{"compound": "Pd2PtSe3Te3", "space_group": "R3", "system": "sheet, 3L", "method": "rVV10", "remark": "doubtful", "work function [eV]": 4.7}
{"compound": "CoCrTi2", "space_group": "Fm-3m", "system": "neutral antisite Ti on the Co sublattice, 32-atom supercell", "method": "r2SCAN", "remark": "doubtful", "density of states within about 0.4 eV of the Fermi level [states/eV per atom]": 0.854, "spin polarisation near the Fermi level [%]": -34.64, "net spin moment of the cell [μB]": 12.37, "largest spin moment on one atom [μB]": 2.508}
{"compound": "Cu2GeHgS2Te2", "space_group": "Fmm2", "system": "Zn atom occupying a Cu lattice site, 1-in-8 replacement", "method": "HSE06", "substitution energy [eV]": 0.0}
{"compound": "NiRh3", "space_group": "Pmmm", "system": "neutral antisite Rh on the Ni sublattice, supercell size: 32 atoms, chemical potential limit: Rh-rich", "method": "LDA", "remark": "doubtful: it includes the strain energy of another functional's geometry", "defect formation energy [eV]": 0.0}